## tetragonal Sc2HfSe4 (#139)
DFT-PBEsol results
magnetization M: 0.00 μ_B/atom

## monoclinic SrBe2Br6 (#12)
rev-vdW-DF2 results
magnetization M: 0.00 μ_B/atom

## HfSb2 (P4/nmm)
DFT-r2SCAN results
magnetization M: 0.00 μ_B/atom

## K2Na3IO6 (C2/m)
r2SCAN+rVV10 results
magnetization M: 0.00 μ_B/atom

## tetragonal ScTiN2 (#123)
DFT-r2SCAN results
magnetization M: 0.00 μ_B/atom

## orthorhombic CaYB3C2 (#38)
DFT-PBEsol results
magnetization M: 0.00 μ_B/atom

## tetragonal Ca2Pd2Pt2As3 (#119)
DFT-r2SCAN results
magnetization M: 0.00 μ_B/atom

## cubic PtPb2 (#205)
DFT-PBE results
magnetization M: 0.00 μ_B/atom

## ScCu4Sn (F-43m)
DFT-r2SCAN results
magnetization M: 0.00 μ_B/atom

## MgPd4Al3 (Im-3m)
DFT-r2SCAN results
magnetization M: 0.00 μ_B/atom

## hexagonal KTaS2 (#194)
DFT-r2SCAN results
magnetization M: 0.00 μ_B/atom

## trigonal SnAsI (#156)
r2SCAN+rVV10 results
magnetization M: 0.00 μ_B/atom

## tetragonal Li4MgInSn4 (#123)
DFT-r2SCAN results
magnetization M: 0.00 μ_B/atom

## double perovskite Ba2ScTaO6 (#225)
DFT-HSE06 results
magnetization M: 0.00 μ_B/atom

## rhombohedral Hg3ZrF6 (#148)
rev-vdW-DF2 results
magnetization M: 0.00 μ_B/atom

## tetragonal MoPd4Pt4 (#139)
DFT-r2SCAN results
magnetization M: 0.00 μ_B/atom

## rhombohedral Ca2Pt3Ge (#166)
DFT-r2SCAN results
magnetization M: 0.00 μ_B/atom

## trigonal NaCaZn2Ge2 (#164)
DFT-r2SCAN results
magnetization M: 0.00 μ_B/atom

## monoclinic SrO2 (#15)
DFT-r2SCAN results
magnetization M: 0.00 μ_B/atom

## orthorhombic BaAg2Cu2S3 (#63)
DFT-r2SCAN results
magnetization M: 0.00 μ_B/atom

## tetragonal KNiAs (#129)
r2SCAN+rVV10 results
magnetization M: 0.00 μ_B/atom

## monoclinic SrSbSeF (#11)
r2SCAN+rVV10 results
magnetization M: 0.00 μ_B/atom

## tetragonal NaAgCdAs2 (#119)
DFT-r2SCAN results
magnetization M: 0.00 μ_B/atom

## tetragonal CaLaRu4Si4 (#123)
DFT-r2SCAN results
magnetization M: 0.00 μ_B/atom

## cubic Hg2NI (#227)
r2SCAN+rVV10 results
magnetization M: 0.00 μ_B/atom

## trigonal Ti2V2BeC4 (#156)
DFT-r2SCAN results
magnetization M: 0.00 μ_B/atom

## rhombohedral Pd3In2S2 (#166)
DFT-r2SCAN results
magnetization M: 0.00 μ_B/atom

## cubic Ge3(BO3)4 (#220)
DFT-r2SCAN results
magnetization M: 0.00 μ_B/atom

## rhombohedral Ba2NF (#166)
DFT-r2SCAN results
magnetization M: 0.00 μ_B/atom

## rhombohedral PbMgS2 (#166)
DFT-r2SCAN results
magnetization M: 0.00 μ_B/atom

## hexagonal Ca2Pd4Zn3Al3 (#191)
r2SCAN+rVV10 results
magnetization M: 0.00 μ_B/atom

## tetragonal LaAuPb2 (#129)
DFT-r2SCAN results
magnetization M: 0.00 μ_B/atom